Calculated properties

Q: What does r2SCAN+rVV10 give for polar orthorhombic HfO2 (space group Pca2_1) with 6.25% of the cations replaced by La and 6.25% by Ta (zero external stress, random alloy modelled by one Hf28La2Ta2O64 SQS)?
A: The mean net Bader charge of La is 2.15 e, the mean net Bader charge of Hf is 2.73 e, the mean net Bader charge of Ta is 3.03 e and the mean net Bader charge of O is -1.36 e.

Task: estimate the r2SCAN+rVV10 result for polar orthorhombic (Pca21) ZrO2 with La on 3.12% of the cation sites, Ga on 3.12% of the cation sites and compensating vacancies on 1.56% of the O sites (stress-free, one quasi-random Zr30LaGaO63 cell).
Answer: mean net Bader charge of La 2.12 e, mean net Bader charge of Zr 2.69 e, mean net Bader charge of Ga 1.99 e and mean net Bader charge of O -1.34 e